Calculated properties

Q: What does DFT-r2SCAN give for the (10$\bar{1}$0) facet of niobium iron germanide (NbFe$_{6}$Ge$_{6}$) [P6/mmm] (terminated by 2 Ge over 4 Fe)?
A: The WF is 4.61 eV.

Q: What does DFT-r2SCAN give for the S–Y complex (S$_{O}$–Y$_{Hf}$) in baddeleyite-type HfO$_{2}$ (remark: the host may rearrange around S_O–Y_Hf(+5); S_O–Y_Hf(+5) may not be converged; a level of S_O–Y_Hf may be missing)?
A: The transition level (5+/3+) above E$_{v}$ is 0.48 eV.

Task: estimate the r²SCAN with HSE06 band edges result for arsenopyrite-type RuSbTe.
Answer: p-type pinning level above the valence band edge 0.29 eV and n-type doping limit below the CBM 0.28 eV

Q: What does DFT-HSE06 give for the (010) surface of MgZn2O3 [Imm2] (ending in ZnO over MgO, from the bulk band edges)?
A: The EA is 3.97 eV.

Q: What does DFT-r2SCAN give for a dilute Ta solute in Y5Sn3 [P63/mcm] (remark: it replaces Y)?
A: The solution enthalpy at the solid solubility limit is 1.56 eV, the change in volume on solute incorporation is -18.8 Å³ per solute atom and the magnetic moment m of the solute is 0.9 μ_B.

Task: estimate the DFT-r2SCAN result for the (001) facet of CaLa$_{5}$Y$_{6}$ intermetallic [C2/m] (terminated by a half-occupied layer of CaLa$_{2}$ over 3 Y).
Answer: WF 2.83 eV

Task: estimate the DFT-r2SCAN result for the (001) surface of Ge2TeS [P21/m] (ending in Te over Ge, from the bulk band edges).
Answer: valence band maximum below the vacuum level 4.65 eV

Q: What does r²SCAN with HSE06 band edges give for a vacant La site (Va$_{La}$) in La$_{2}$Si$_{2}$O$_{7}$ [P1] (1a position (0.06, 0.53, 0.48), optimal growth conditions for forming this defect)?
A: The formation energy (charge +1, Fermi level at VBM) is 4.16 eV, the formation energy (charge 0, Fermi level at VBM) is 5.15 eV, the formation energy (charge -2, Fermi level at VBM) is 8.11 eV and the formation energy (charge -3, Fermi level at VBM) is 10.07 eV.

Task: estimate the r²SCAN with HSE06 band edges result for a substitutional Mg impurity at the Cu site (Mg$_{Cu}$) in stannite SnCdCu$_{2}$Se$_{4}$ (at the chemical potential limit most favorable to the defect) (remark: further charges may be stable).
Answer: formation energy (charge +1, Fermi level at VBM) -0.15 eV and formation energy (charge 0, Fermi level at VBM) 0.45 eV

Task: estimate the DFT-r2SCAN result for the (10$\bar{1}$0) facet of tin tantalum sulfide (SnTaS$_{2}$) [P6$_{3}$/mmc] (terminated by Ta over Sn$_{2}$S$_{4}$).
Answer: mean of the two principal surface stresses (tension positive) -0.1 N/m

Q: What does DFT-r2SCAN give for the (0001) facet of Nb$_{2}$Mn$_{3}$Ni intermetallic [P6$_{3}$/mmc] (terminated by Ni over Nb)?
A: The WF is 3.65 eV.

Task: estimate the r²SCAN with HSE06 band edges result for a substitutional Cr impurity at the Mg site (Cr$_{Mg}$) in strontium magnesium hydride (Sr$_{2}$MgH$_{6}$) [P$\bar{3}$m1] (assuming phase equilibrium with the bulk decomposition products).
Answer: defect formation energy at mid-gap 0.32 eV

Task: estimate the r²SCAN+rVV10 result for the (11$\bar{2}$0) facet of HgMgSeS [R3m] (terminated by HgMgSeS over HgMgSeS).
Answer: outward shift δz of outer Mg atoms with respect to mid-slab -0.65 Å, outward shift δz of outer Hg atoms with respect to mid-slab -0.30 Å, outward shift δz of outer Se atoms with respect to mid-slab 0.47 Å and outward shift δz of outer S atoms with respect to mid-slab -0.18 Å

Q: What does r²SCAN+rVV10 with HSE06 band edges give for a Mo interstitial (Mo$_{i}$) in 2H-MoSe$_{2}$ (at the chemical potential limit most favorable to the defect) (remark: further charges may be stable; The perfect crystal gains by a distortion that a defect or a carrier set off in another calculation, so it is probably unstable at 0 K, and these numbers are for the undistorted form)?
A: The defect formation energy at mid-gap is 2.76 eV.

Q: What does r²SCAN with HSE06 band edges give for Ge on the Ti site (Ge$_{Ti}$) in TiGeO$_{4}$ [Cmmm]?
A: The donor level (1+/0) above E$_{v}$ is 0.13 eV and the donor level (1+/0) below E$_{c}$ is 2.77 eV.

Task: estimate the DFT-r2SCAN result for the (100) surface of NdPdSn [Pnma] (ending in Nd over PdSn).
Answer: mean of the two principal surface stresses (tension positive) 0.7 N/m

Task: estimate the DFT-r2SCAN result for the (201) facet of thulium nickel indium germanide (Tm$_{4}$Ni$_{2}$InGe$_{4}$) [C2/m] (terminated by Tm over Ge).
Answer: surface energy γ 1.30 J m-2

Q: What does r²SCAN with HSE06 band edges give for a substitutional Cr impurity at the Cu site (Cr$_{Cu}$) in BeCu$_{2}$SiS$_{4}$ [I$\bar{4}$2m] (remark: further charges may be stable)?
A: The double donor level (2+/1+) above E$_{v}$ is 0.06 eV, the double donor level (2+/1+) below E$_{c}$ is 2.65 eV, the donor level (1+/0) above E$_{v}$ is 0.98 eV, the donor level (1+/0) below E$_{c}$ is 1.73 eV, the transition level (0/2-) above E$_{v}$ is 2.55 eV and the transition level (0/2-) below E$_{c}$ is 0.16 eV.

Q: What does DFT-r2SCAN give for the (0001) facet of Hf$_{6}$CN$_{2}$ [P$\bar{3}$1m] (terminated by 3 Hf over CN$_{2}$)?
A: The mean of the two principal surface stresses (tension positive) is 1.5 N/m.

Q: What does r²SCAN+rVV10 give for cesium lead plutonium sulfide (CsPbPuS$_{3}$) [P2$_{1}$/m]?
A: The mean atomic volume is 30.7 Å³ per atom.

Task: estimate the DFT-HSE06 result for a substitutional N impurity at the O site (N$_{O}$) in magnesium cadmium oxide (MgCd$_{7}$O$_{8}$) [P3m1] (1b site (1/3, 2/3, 0.89)).
Answer: donor level (1+/0) above E$_{v}$ 0.50 eV and donor level (1+/0) below E$_{c}$ 0.96 eV

Task: estimate the r²SCAN with HSE06 band edges result for an O interstitial (O$_{i}$) in strontium yttrium oxide (SrY$_{2}$O$_{4}$) [Cmcm] (at the chemical potential limit most favorable to the defect).
Answer: defect formation energy at mid-gap 1.88 eV

Q: What does DFT-r2SCAN give for the (110) facet of titanium vanadium carbide (Ti$_{3}$VC$_{4}$) [Cmmm] (terminated by a half-occupied layer of Ti over 2 C)?
A: The mean of the two principal surface stresses (tension positive) is 0.2 N/m.

Q: What does r²SCAN+rVV10 give for NiNb$_{2}$Se$_{4}$S$_{2}$ [C2/m]?
A: The exfoliation energy (E$_{exf}$) is 21.0 meV/Å², the E$_{exfoliation}$ is 71 meV per atom, the monolayer density of states at the Fermi level is 0.22 per eV per atom, the band overlap energy of an isolated layer is 0.62 eV and the work function of the layer is 5.36 eV.